## Cd3HgZnSe5 in Cm
Stillinger-Weber (force field) results
Voigt–Reuss–Hill shear modulus: 28.11 GPa
E_Hill: 72.20 GPa
ν_VRH: 0.284
longitudinal sound speed in the polycrystalline material: 3.877 km s⁻¹
shear sound speed (polycrystalline): 2.128 km s⁻¹
Debye temperature from elastic constants: 236.3 K